DFT results

LAK on r2SCAN geometries predicts that an H atom (neighbours Ga at 1.55 Å (which has 3 O); nearest O at 2.71 and 2.76 Å) at an O vacancy holding one H (charge 0; as H on metal; the missing O was bonded to 3 Ga; nearest metals Ga at 1.9 Å, Ga at 1.9 Å, Ga at 2.0 Å, Ga at 3.6 Å and Zn at 3.7 Å) in amorphous Ga-Zn oxide (Ga:Zn = 5:1) (remark: a learned potential made the glass; this form is never the stable one in HSE06) has an atomic s spin population ρs in the PAW sphere of 0.026 electrons.
LAK on r2SCAN geometries predicts that a Zn atom (neighbours O at 1.85, 1.86 and 1.92 Å; nearest metal Zn at 3.07 Å; 2.48 Å from the defect) at an O vacancy (charge +1; the missing O was bonded to 1 In and 3 Zn; nearest metals Zn at 1.9 Å, Zn at 2.4 Å, In at 2.4 Å, Zn at 2.5 Å and In at 3.3 Å) in amorphous indium-zinc oxide (2:1 In:Zn) (remark: a learned potential made the glass; this form is never the stable one in HSE06) has an atomic s spin population ρs in the PAW sphere of 0.003 electrons, a p-electron spin moment of the atom within its PAW sphere of 0.014 electrons and a d-projected spin population within the atomic PAW sphere of 0.013 electrons.
r²SCAN predicts that an In atom (neighbours O at 2.01, 2.05, 2.06 and 2.06 Å; nearest metal Ga at 3.16 Å; 3.16 Å from the defect) at an O vacancy (charge +1; the missing O was bonded to 1 In and 1 Ga; nearest metals Ga at 1.9 Å, In at 1.9 Å, In at 3.2 Å, Zn at 3.5 Å and Zn at 3.9 Å) in amorphous InGaZnO4 with a low mass density of 4.75 g cm⁻³ (remark: a learned potential made the glass; this form is never the stable one in HSE06) has an atomic s spin population ρs in the PAW sphere of -0.001 electrons, a p-electron spin moment of the atom within its PAW sphere of -0.001 electrons and a d-projected spin population within the atomic PAW sphere of 0.000 electrons.
HSE06 on r2SCAN geometries gives a Zn atom (neighbours O at 1.93, 1.95, 2.01 and 2.07 Å; nearest metal Zn at 3.09 Å; 4.46 Å from the defect) at an O vacancy (charge +1; the missing O was bonded to 1 In, 1 Ga and 2 Zn; nearest metals Ga at 1.8 Å, In at 2.0 Å, Zn at 2.1 Å, Zn at 2.1 Å and Zn at 3.5 Å) in amorphous In-Ga-Zn oxide (In:Ga:Zn = 1:3:6) (remark: a learned potential made the glass; this form is never the stable one in HSE06) an atomic s spin population ρs in the PAW sphere of 0.003 electrons, a p-electron spin moment of the atom within its PAW sphere of 0.004 electrons and a d-projected spin population within the atomic PAW sphere of 0.001 electrons.
r²SCAN gives a Ga atom (neighbours O at 1.83, 1.86, 1.88 and 1.92 Å; nearest metal Ga at 2.75 Å; 1.89 Å from the defect) at an O vacancy (charge +1; the missing O was bonded to 2 Ga and 1 Zn; nearest metals Ga at 1.7 Å, Ga at 1.9 Å, Zn at 2.6 Å, Zn at 2.8 Å and Ga at 3.3 Å) in amorphous gallium-zinc oxide (1:1 Ga:Zn) (remark: a learned potential made the glass; it may ionize in a larger cell; this form is never the stable one in HSE06) an atomic s spin population ρs in the PAW sphere of 0.012 electrons, a p-electron spin moment of the atom within its PAW sphere of 0.009 electrons and a d-projected spin population within the atomic PAW sphere of 0.006 electrons.
LAK on r2SCAN geometries predicts that an O atom (neighbours Zn at 1.88 Å (which has 4 O), Zn at 1.98 Å (4 O), Ga at 2.09 Å (4 O), Zn at 2.10 Å (4 O); 3.03 Å from the defect) at an O vacancy (charge +1; the missing O was bonded to 1 Ga and 3 Zn; nearest metals Ga at 1.9 Å, Zn at 2.2 Å, Zn at 2.3 Å, Zn at 2.5 Å and Zn at 3.5 Å) in amorphous gallium-zinc oxide (1:2 Ga:Zn) (remark: a learned potential made the glass; it may ionize in a larger cell; this form is never the stable one in HSE06) has an atomic s spin population ρs in the PAW sphere of 0.010 electrons and a p-electron spin moment of the atom within its PAW sphere of 0.045 electrons.
HSE06 on r2SCAN geometries predicts that an O atom (neighbours In at 2.16 Å (which has 4 O), In at 2.25 Å (6 O), In at 2.37 Å (6 O), In at 2.44 Å (6 O); 2.66 Å from the defect) at an O vacancy (charge +1; the missing O was bonded to 2 In and 2 Zn; nearest metals In at 1.8 Å, Zn at 2.0 Å, In at 2.6 Å, Zn at 3.0 Å and Zn at 3.0 Å) in amorphous In-Zn oxide (In:Zn = 1:2) (remark: a learned potential made the glass; this form is never the stable one in HSE06) has an atomic s spin population ρs in the PAW sphere of 0.005 electrons and a p-electron spin moment of the atom within its PAW sphere of 0.094 electrons.
LAK on r2SCAN geometries gives a Zn atom (neighbours O at 1.92, 1.93, 1.94 and 1.99 Å; nearest metal Ga at 3.01 Å; 4.82 Å from the defect) at an O vacancy (charge +1; the missing O was bonded to 2 Ga and 1 Zn; nearest metals Zn at 1.8 Å, Ga at 1.9 Å, Ga at 2.3 Å, Ga at 2.9 Å and Ga at 3.6 Å) in amorphous In-Ga-Zn oxide (In:Ga:Zn = 1:2:1) (remark: a learned potential made the glass; this form is never the stable one in HSE06) an atomic s spin population ρs in the PAW sphere of 0.003 electrons, a p-electron spin moment of the atom within its PAW sphere of 0.003 electrons and a d-projected spin population within the atomic PAW sphere of 0.003 electrons.
HSE06 on r2SCAN geometries predicts that an O atom (neighbours Ga at 1.92 Å (which has 5 O), In at 2.12 Å (6 O), In at 2.12 Å (4 O); 4.43 Å from the defect) at an O vacancy holding one H (charge 0; as H on metal; the missing O was bonded to 1 In and 2 Ga; nearest metals Ga at 1.6 Å, Ga at 1.7 Å, In at 2.9 Å, Ga at 3.1 Å and Ga at 3.2 Å) in amorphous indium-gallium oxide (1:2 In:Ga) (remark: a learned potential made the glass; this form is never the stable one in HSE06) has an atomic s spin population ρs in the PAW sphere of 0.006 electrons and a p-electron spin moment of the atom within its PAW sphere of 0.055 electrons.
LAK on r2SCAN geometries gives an O atom (neighbours Ga at 1.91 Å (which has 3 O), Zn at 2.02 Å (4 O), Zn at 2.03 Å (4 O), Zn at 2.05 Å (4 O); 3.2 Å from the defect) at an O vacancy (charge +1; the missing O was bonded to 2 Ga and 1 Zn; nearest metals Ga at 1.6 Å, Zn at 1.8 Å, Ga at 2.1 Å, Zn at 3.4 Å and Zn at 3.4 Å) in amorphous Ga-Zn oxide (Ga:Zn = 1:5) (remark: a learned potential made the glass; this form is never the stable one in HSE06) an atomic s spin population ρs in the PAW sphere of 0.005 electrons and a p-electron spin moment of the atom within its PAW sphere of 0.060 electrons.
LAK on r2SCAN geometries gives an O atom (neighbours Ga at 1.87 Å (which has 3 O), Zn at 2.07 Å (5 O), In at 2.12 Å (6 O), In at 2.31 Å (6 O); 3.12 Å from the defect) at an O vacancy (charge +1; the missing O was bonded to 1 In, 1 Ga and 1 Zn; nearest metals Ga at 1.9 Å, Zn at 2.3 Å, In at 2.6 Å, Zn at 3.0 Å and In at 3.5 Å) in amorphous In-Ga-Zn-O (In:Ga:Zn = 4:2:3) (remark: a learned potential made the glass; it may ionize in a larger cell; this form is never the stable one in HSE06) an atomic s spin population ρs in the PAW sphere of 0.005 electrons and a p-electron spin moment of the atom within its PAW sphere of 0.051 electrons.
HSE06 on r2SCAN geometries predicts that a Ga atom (neighbours O at 1.81, 1.82 and 1.93 Å; nearest metal Zn at 2.96 Å; 1.62 Å from the defect) with the most spin in its sphere at an O vacancy (charge +1; the missing O was bonded to 2 Ga and 1 Zn; nearest metals Ga at 1.6 Å, Zn at 1.8 Å, Ga at 2.0 Å, Ga at 3.3 Å and Ga at 3.4 Å) in amorphous In-Ga-Zn oxide (In:Ga:Zn = 1:1:4) (remark: a learned potential made the glass; it may ionize in a larger cell; this form is never the stable one in HSE06) has an atomic s spin population ρs in the PAW sphere of 0.078 electrons, a p-electron spin moment of the atom within its PAW sphere of 0.086 electrons and a d-projected spin population within the atomic PAW sphere of 0.016 electrons.
LAK on r2SCAN geometries predicts that an In atom (neighbours O at 2.12, 2.18, 2.26, 2.27, 2.31 and 2.37 Å; nearest metal In at 3.26 Å; 5.87 Å from the defect) at an O vacancy holding one H (charge 0; as H on metal; the missing O was bonded to 2 In and 1 Ga; nearest metals Ga at 1.9 Å, In at 2.2 Å, In at 2.3 Å, In at 3.4 Å and In at 3.5 Å) in amorphous indium-gallium oxide (2:1 In:Ga) (remark: a learned potential made the glass; this form is never the stable one in HSE06) has an atomic s spin population ρs in the PAW sphere of 0.001 electrons, a p-electron spin moment of the atom within its PAW sphere of 0.001 electrons and a d-projected spin population within the atomic PAW sphere of 0.000 electrons.
HSE06 on r2SCAN geometries predicts that an O atom (neighbours Ga at 1.79 Å (which has 3 O), Zn at 1.90 Å (4 O), In at 2.08 Å (6 O); 3.0 Å from the defect) at an O vacancy (charge +1; the missing O was bonded to 1 In, 1 Ga and 2 Zn; nearest metals Ga at 1.8 Å, In at 2.3 Å, Zn at 2.3 Å, Zn at 2.5 Å and Zn at 3.4 Å) in amorphous In-Ga-Zn-O (In:Ga:Zn = 4:1:1) (remark: a learned potential made the glass; it may ionize in a larger cell; this form is never the stable one in HSE06) has an atomic s spin population ρs in the PAW sphere of 0.006 electrons and a p-electron spin moment of the atom within its PAW sphere of 0.041 electrons.
HSE06 on r2SCAN geometries gives a Ga atom (neighbours O at 1.81, 1.85, 1.85 and 1.92 Å; nearest metal Zn at 2.75 Å; 3.08 Å from the defect) at interstitial H (charge 0; as H on metal; nearest metals Zn at 1.8 Å, In at 2.4 Å, Ga at 2.7 Å, In at 3.0 Å and Ga at 3.1 Å) in amorphous In-Ga-Zn-O (In:Ga:Zn = 10:1:1) (remark: a learned potential made the glass; this form is never the stable one in HSE06) an atomic s spin population ρs in the PAW sphere of -0.002 electrons, a p-electron spin moment of the atom within its PAW sphere of -0.002 electrons and a d-projected spin population within the atomic PAW sphere of 0.001 electrons.
HSE06 on r2SCAN geometries predicts that an In atom (neighbours O at 2.04, 2.06, 2.09, 2.21 and 2.42 Å; nearest metal Zn at 3.10 Å; 2.66 Å from the defect) at interstitial H (charge 0; as H on metal; nearest metals Zn at 1.7 Å, Zn at 2.3 Å, In at 2.7 Å, Ga at 2.7 Å and Zn at 3.0 Å) in amorphous In-Ga-Zn-O (In:Ga:Zn = 1:1:2) (remark: a learned potential made the glass; this form is never the stable one in HSE06) has an atomic s spin population ρs in the PAW sphere of -0.003 electrons, a p-electron spin moment of the atom within its PAW sphere of -0.003 electrons and a d-projected spin population within the atomic PAW sphere of 0.001 electrons.
HSE06 on r2SCAN geometries predicts that an In atom (neighbours O at 2.10, 2.11, 2.16, 2.17 and 2.21 Å; nearest metal Zn at 3.37 Å; 5.11 Å from the defect) at an O vacancy (charge +1; the missing O was bonded to 3 In; nearest metals In at 2.1 Å, In at 2.2 Å, In at 2.3 Å, Ga at 3.0 Å and Ga at 3.4 Å) in amorphous In-Ga-Zn-O (In:Ga:Zn = 3:2:1) (remark: a learned potential made the glass; it may ionize in a larger cell; this form is never the stable one in HSE06) has an atomic s spin population ρs in the PAW sphere of 0.004 electrons, a p-electron spin moment of the atom within its PAW sphere of 0.002 electrons and a d-projected spin population within the atomic PAW sphere of 0.000 electrons.
HSE06 on r2SCAN geometries predicts that an O atom (neighbours Zn at 1.94 Å (which has 4 O), Zn at 2.07 Å (5 O), Zn at 2.15 Å (5 O), In at 2.19 Å (5 O); 2.54 Å from the defect) at interstitial H (charge 0; as H on metal; nearest metals Zn at 1.8 Å, Zn at 1.8 Å, Zn at 1.8 Å, In at 2.9 Å and Zn at 3.3 Å) in amorphous In-Ga-Zn-O (In:Ga:Zn = 5:1:6) (remark: a learned potential made the glass; the structure isn't a minimum in HSE06; this form is never the stable one in HSE06) has an atomic s spin population ρs in the PAW sphere of 0.005 electrons and a p-electron spin moment of the atom within its PAW sphere of 0.138 electrons.
r²SCAN gives an In atom (neighbours O at 2.11, 2.13, 2.16 and 2.18 Å; nearest metal Zn at 3.03 Å; 5.76 Å from the defect) at an O vacancy (charge +1; the missing O was bonded to 2 In, 1 Ga and 1 Zn; nearest metals In at 2.4 Å, In at 2.4 Å, Zn at 2.5 Å, Ga at 2.7 Å and Ga at 3.2 Å) in amorphous In-Ga-Zn oxide (In:Ga:Zn = 2:1:3) (remark: a learned potential made the glass; it may ionize in a larger cell; this form is never the stable one in HSE06) an atomic s spin population ρs in the PAW sphere of 0.054 electrons, a p-electron spin moment of the atom within its PAW sphere of 0.042 electrons and a d-projected spin population within the atomic PAW sphere of 0.011 electrons.
HSE06 on r2SCAN geometries gives a Ga atom (neighbours O at 1.84, 1.87, 1.90, 2.00 and 2.10 Å; nearest metal Ga at 2.91 Å; 1.99 Å from the defect) at an O vacancy (charge +1; the missing O was bonded to 3 Ga; nearest metals Ga at 1.7 Å, Ga at 2.0 Å, Ga at 2.3 Å, Ga at 3.1 Å and Ga at 3.2 Å) in amorphous Ga2O3 (remark: a learned potential made the glass; this form is never the stable one in HSE06) an atomic s spin population ρs in the PAW sphere of 0.004 electrons, a p-electron spin moment of the atom within its PAW sphere of 0.009 electrons and a d-projected spin population within the atomic PAW sphere of 0.008 electrons.
HSE06 on r2SCAN geometries gives a Ga atom (neighbours O at 1.82, 1.84, 1.86 and 2.19 Å; nearest metal Ga at 2.90 Å; 2.09 Å from the defect) at an O vacancy (charge +1; the missing O was bonded to 3 Ga; nearest metals Ga at 1.9 Å, Ga at 2.1 Å, Ga at 2.3 Å, Ga at 3.3 Å and In at 3.4 Å) in amorphous In-Ga oxide (In:Ga = 1:1) (remark: a learned potential made the glass; the structure isn't a minimum in HSE06; it may ionize in a larger cell; this form is never the stable one in HSE06) an atomic s spin population ρs in the PAW sphere of 0.015 electrons, a p-electron spin moment of the atom within its PAW sphere of 0.019 electrons and a d-projected spin population within the atomic PAW sphere of 0.005 electrons.
LAK on r2SCAN geometries gives an In atom (neighbours O at 1.97, 2.04, 2.13 and 2.17 Å; nearest metal In at 3.16 Å; 2.5 Å from the defect) at an O vacancy (charge +1; the missing O was bonded to 1 In and 3 Zn; nearest metals Zn at 1.6 Å, Zn at 1.9 Å, In at 2.5 Å, Zn at 3.2 Å and Zn at 3.5 Å) in amorphous In-Ga-Zn-O (In:Ga:Zn = 2:1:2) (remark: a learned potential made the glass; this form is never the stable one in HSE06) an atomic s spin population ρs in the PAW sphere of 0.004 electrons, a p-electron spin moment of the atom within its PAW sphere of 0.006 electrons and a d-projected spin population within the atomic PAW sphere of 0.006 electrons.
r²SCAN predicts that an H atom (neighbours Ga at 1.55 Å (which has 3 O); nearest O at 2.48 and 2.49 Å) at an O vacancy holding one H (charge 0; as H on metal; the missing O was bonded to 2 Ga and 1 Zn; nearest metals Zn at 1.4 Å, Ga at 1.9 Å, Ga at 2.3 Å, Zn at 3.1 Å and Zn at 3.7 Å) in amorphous In-Ga-Zn oxide (In:Ga:Zn = 1:3:2) (remark: a learned potential made the glass; this form is never the stable one in HSE06) has an atomic s spin population ρs in the PAW sphere of 0.000 electrons.
HSE06 on r2SCAN geometries gives an In atom (neighbours O at 2.07, 2.09, 2.10, 2.17 and 2.38 Å; nearest metal Ga at 3.17 Å; 2.52 Å from the defect) at an O vacancy (charge +1; the missing O was bonded to 2 In and 2 Zn; nearest metals Zn at 1.9 Å, Zn at 2.0 Å, In at 2.4 Å, In at 2.5 Å and Ga at 3.3 Å) in amorphous In-Ga-Zn-O (In:Ga:Zn = 2:1:1) (remark: a learned potential made the glass; it may ionize in a larger cell; this form is never the stable one in HSE06) an atomic s spin population ρs in the PAW sphere of 0.008 electrons, a p-electron spin moment of the atom within its PAW sphere of 0.000 electrons and a d-projected spin population within the atomic PAW sphere of 0.000 electrons.
r²SCAN gives an In atom (neighbours O at 2.15, 2.17, 2.17, 2.21, 2.24 and 2.31 Å; nearest metal Zn at 3.14 Å; 4.86 Å from the defect) at an O vacancy (charge +1; the missing O was bonded to 2 In and 1 Ga; nearest metals Ga at 1.7 Å, In at 2.2 Å, In at 2.4 Å, Ga at 3.2 Å and Zn at 3.4 Å) in amorphous In-Ga-Zn-O (In:Ga:Zn = 3:1:2) (remark: a learned potential made the glass; it may ionize in a larger cell; this form is never the stable one in HSE06) an atomic s spin population ρs in the PAW sphere of 0.002 electrons, a p-electron spin moment of the atom within its PAW sphere of 0.001 electrons and a d-projected spin population within the atomic PAW sphere of 0.001 electrons.
HSE06 on r2SCAN geometries predicts that a Zn atom (neighbours O at 1.90, 1.90 and 1.95 Å; nearest metal Zn at 2.99 Å; 2.35 Å from the defect) at an O vacancy (charge +1; the missing O was bonded to 2 Ga and 1 Zn; nearest metals Ga at 1.8 Å, Zn at 2.4 Å, Ga at 3.0 Å, Ga at 3.1 Å and Ga at 3.2 Å) in amorphous gallium-zinc oxide (2:1 Ga:Zn) (remark: a learned potential made the glass; this form is never the stable one in HSE06) has an atomic s spin population ρs in the PAW sphere of 0.002 electrons, a p-electron spin moment of the atom within its PAW sphere of 0.003 electrons and a d-projected spin population within the atomic PAW sphere of 0.004 electrons.